Computed values

S$_{6}$SnZn$_{4}$ [#9] was studied in GGA-PBEsol, where its average Sn-site bond length (4 nearest neighbors) equals 2.330 angstrom. ordered Ge$_{0.5}$Sn$_{2.5}$N$_{4}$ [#6] was studied in GGA-PBE, where its average Sn-site bond length (4 nearest neighbors) equals 2.055 angstrom. Within GGA-PBEsol, ordered Sn$_{0.25}$Si$_{0.75}$ [#6] is found to have an average Sn-site bond length (4 nearest neighbors) of 2.585 angstrom. Within GGA-PBE, ordered Ge$_{0.8}$Sn$_{0.2}$ [#12] is found to have an average Sn-site bond length (4 nearest neighbors) of 2.663 angstrom. CdO$_{4}$SnZn$_{2}$ [#6] was studied in GGA-PBE, where its average Sn-site bond length (4 nearest neighbors) equals 2.224 angstrom. Within GGA-PBEsol, Lu2Sn2O7 [C2/m] is found to have an average Sn-site bond length (4 nearest neighbors) of 1.970 angstrom. Within GGA-PBEsol, MgO$_{4}$SnZn$_{2}$ [#8] is found to have an average Sn-site bond length (4 nearest neighbors) of 2.254 angstrom.